DFT results

| Compound | Case | Method | Remark | Result |
|---|---|---|---|---|
| unsupported (011) nanosheet comprising 12 cationic layers of orthorhombic Pca21-HfO<sub>2</sub> | polar c axis, F⁻ adsorption on the positive face and F-for-O substitution on the negative face, 1 of each per 37 Å² surface cell | r2SCAN+rVV10 | not checked against measurements | mean bond length of F bound to 1 cation (at the polarization's positive face) 1.90 Å; mean Bader charge of F bound to 1 cation (at the polarization's positive face) -0.69 e; mean bond length of O bound to 2 cations (at the polarization's positive face) 1.97 Å; mean Bader charge of O bound to 2 cations (at the polarization's positive face) -1.25 e; mean bond length of O bound to 3 cations (at the polarization's positive face) 2.09 Å; mean Bader charge of O bound to 3 cations (at the polarization's positive face) -1.29 e |
| amorphous mixed oxide of indium, gallium and zinc in the atomic proportions 1:1:2 | Ga atom (bonded to 4 O; 3.32 Å from the defect) at interstitial H (charge +1; as a hydroxyl; nearest metals Zn at 2.2 Å, Zn at 2.5 Å, Zn at 2.5 Å, In at 2.7 Å and Zn at 3.1 Å) | LAK on r2SCAN geometries | such values missed their lab check; a learned potential made the glass | quadrupole coupling C_Q of ⁷¹Ga -6.5 MHz |
| hydroxylated bixbyite In<sub>2</sub>O<sub>3</sub>(111) surface with a bridging OH density of 3.4 nm⁻² | reaction O-H* + In(NMe2)3 → O-In(NMe2)2* + HNMe2 (first ligand exchange), slab model with a 1.78 nm² lateral cell | HSE06-D3(BJ)//r2SCAN+rVV10 | not checked against measurements | adsorption energy before reaction (negative if bound) -3.14 eV; reaction energy (from the separated reactants to the separated products, at the best site found) -2.40 eV |
| gas-phase dissociation tBuBr⁺ (in loosely held pieces) → CH3CBr(CH2)CH3⁺ (rearranged) + H | parent molecule: tert-butyl bromide | ωB97M-V//ωB97X-D3(BJ) | not checked against measurements | dissociation energy at 0 K 1.68 eV |